Calculated properties

r2SCAN gives LaScCu₂ (space group R3̄m) a copper 3d occupation number per atom of 9.7 and an EF-referenced center of mass of the occupied Cu 3d partial DOS of -3.39 eV.
r2SCAN gives LaCo₂Ga₉ (space group P6/mmm) a gallium 4s occupation number per atom of 1.1, an EF-referenced center of mass of the occupied Ga 4s partial DOS of -6.91 eV, a gallium 4p occupation number per atom of 2.1 and an EF-referenced center of mass of the occupied Ga 4p partial DOS of -4.38 eV.
r2SCAN predicts that Ba₃Si₆O₉N₄ (space group P3) has a nitrogen 2p occupation number per atom of 4.6 and an occupied N 2p band centre relative to the VBM of -3.43 eV.
r2SCAN predicts that Mg₂Co₅SnB₂ (space group P4/mbm) has a boron 2p occupation number per atom of 2.8 and an EF-referenced center of mass of the occupied B 2p partial DOS of -4.18 eV.
r2SCAN gives Ca₃PdIn₃Ge₂ (space group P6̄2m) a palladium 4d occupation number per atom of 9.4, an EF-referenced center of mass of the occupied Pd 4d partial DOS of -3.06 eV, an indium 5s occupation number per atom of 1.2, an EF-referenced center of mass of the occupied In 5s partial DOS of -5.71 eV, an indium 5p occupation number per atom of 2.4 and an EF-referenced center of mass of the occupied In 5p partial DOS of -2.83 eV.
r2SCAN gives double perovskite Sr₂CdTeO₆ a cadmium 4d occupation number per atom of 9.9, an occupied Cd 4d band centre relative to the VBM of -6.25 eV, a tellurium 5s occupation number per atom of 0.7, an occupied Te 5s band centre relative to the VBM of -9.03 eV, a tellurium 5p occupation number per atom of 1.2 and an occupied Te 5p band centre relative to the VBM of -4.80 eV.
r2SCAN gives SnRuSbO₆ (space group P4₂nm) a tin 5s occupation number per atom of 0.6, an occupied Sn 5s band centre relative to the VBM of -8.77 eV, a tin 5p occupation number per atom of 0.9, an occupied Sn 5p band centre relative to the VBM of -6.52 eV, a ruthenium 4d occupation number per atom of 6.2 and an occupied Ru 4d band centre relative to the VBM of -2.62 eV.
r2SCAN predicts that Sc₅Sb₂As (space group Pnma) has a scandium 3d occupation number per atom of 1.9, an EF-referenced center of mass of the occupied Sc 3d partial DOS of -1.76 eV, an antimony 5s occupation number per atom of 1.5, an EF-referenced center of mass of the occupied Sb 5s partial DOS of -10.13 eV, an antimony 5p occupation number per atom of 4.0 and an EF-referenced center of mass of the occupied Sb 5p partial DOS of -3.35 eV.